Calculations on perovskite-phase BaTiO₃ with Nd occupying 1 of the Ba sites and Al occupying 1 of the Ti sites in 8 formula units (one quasi-random cell, stress-free, space group R3m, pseudocubic axes a ≤ b ≤ c) with PBEsol on r2SCAN+rVV10 geometries (remark: not checked against measurements) yield a mean Born effective charge of O along a of -3.03 e, a mean Born effective charge of O along b of -3.03 e and a mean Born effective charge of O along c of -3.03 e. With PBEsol on r2SCAN+rVV10 geometries, we obtain for perovskite-phase SrTiO₃ with Nd occupying 1 of the Sr sites and Al occupying 1 of the Ti sites in 8 formula units (one quasi-random cell, stress-free, space group P1, pseudocubic axes a ≤ b ≤ c) (remark: not checked against measurements) a mean Born effective charge of O along a of -3.05 e, a mean Born effective charge of O along b of -3.09 e and a mean Born effective charge of O along c of -3.09 e.